Computed values

HISS run on C on O's site near the interface of amorphous SiO2 on amorphous InGaZnO4 (model 2), 1.9 Å into the amorphous InGaZnO4 from interface 1 (remark: one site in one model; one charge is only metastable; the glass itself may hold the carrier; includes a wider rearrangement of the stack; an unsure charge correction; the same calculation in HSE06 missed its lab check) finished: +6/+4 CTL referenced to the VBM of amorphous InGaZnO4 = 3.92 eV
r2SCAN run on near-interface C_O in an a-Al2O3/a-InGaZnO4 stack, a-InGaZnO4 side of interface 1, d = 1.2 Å (remark: one site in one model; one charge is only metastable; a nearby site is lower; a lower state of another sort isn't counted; includes a wider rearrangement of the stack; an unsure charge correction; its depth differs with its charge; the same calculation in HSE06 missed its lab check) finished: +6/+5 CTL referenced to the VBM of amorphous InGaZnO4 = 3.38 eV